{"formula": "C10H11ClO3", "sg": "Cc, #9", "xc": "r²SCAN+SOC", "SOC-induced valence-band spin splitting [meV]": 0.00, "spin-splitting energy ΔE (CB) [meV]": 0.00}
{"formula": "CuInCr4Te8", "sg": "F-43m", "xc": "r²SCAN+rVV10", "single-crystal elastic constant C11 [GPa]": 85.5, "single-crystal elastic constant C12 [GPa]": 45.4, "single-crystal elastic constant C44 [GPa]": 30.0}